Calculated properties

* α-quartz silica (space group #154), As-vacancy pair (As_Si–V_O), total magnetic moment 0 μB for q = +1 and 1 μB for q = 0, metastable configuration at q = 0: HISS (remark: one vibration describes it poorly; such values missed their lab check) mean number of phonons emitted (Huang–Rhys factor) on relaxing in charge state +1 from the charge 0 geometry 86, effective phonon energy ħΩ in charge state +1, along the +1/0 configuration coordinate 34 meV, effective phonon energy ħΩ in charge state 0, along the +1/0 configuration coordinate 18 meV, emission bandwidth at 0 K for hole capture by a center of charge 0 0.54 eV
* β-silicon nitride, As replacing Si (As_Si), total magnetic moment 1 μB for q = 0 and 0 μB for q = -1, metastable configuration at q = -1: HISS (remark: one charge is never the lowest (negative U); one vibration describes it poorly; such values missed their lab check) mean number of phonons emitted (Huang–Rhys factor) on relaxing in charge state 0 from the charge -1 geometry 36, effective phonon energy ħΩ in charge state 0, along the 0/-1 configuration coordinate 39 meV, mean number of phonons emitted (Huang–Rhys factor) on relaxing in charge state -1 from the charge 0 geometry 36, effective phonon energy ħΩ in charge state -1, along the 0/-1 configuration coordinate 36 meV, emission bandwidth at 0 K for electron capture by a center of charge 0 0.49 eV, emission bandwidth at 0 K for hole capture by a center of charge -1 0.58 eV
* monoclinic hafnia, Hf monovacancy (V_Hf), total magnetic moment 0 μB for q = -2 and 1 μB for q = -3, metastable configuration at q = -2: DD-r²SCAN (remark: one charge is never the lowest (negative U); a lower electronic state was found; one vibration describes it poorly; such values missed their lab check) mean number of phonons emitted (Huang–Rhys factor) on relaxing in charge state -2 from the charge -3 geometry 53, effective phonon energy ħΩ in charge state -2, along the -2/-3 configuration coordinate 43 meV, mean number of phonons emitted (Huang–Rhys factor) on relaxing in charge state -3 from the charge -2 geometry 160, effective phonon energy ħΩ in charge state -3, along the -2/-3 configuration coordinate 27 meV
* 4H-silicon carbide (space group #186), P-H pair (P_Si–H_i), quasi-cubic (k) Si site, total magnetic moment 0 μB for q = +2 and 1 μB for q = +1, metastable configuration for q = +1: HISS (remark: one charge is never the lowest (negative U); it has rearranged away from the named sites; the pair isn't bound at some charges; one vibration describes it poorly; from an extrapolated curve; such values missed their lab check) mean number of phonons emitted (Huang–Rhys factor) on relaxing in charge state +1 from the charge +2 geometry 18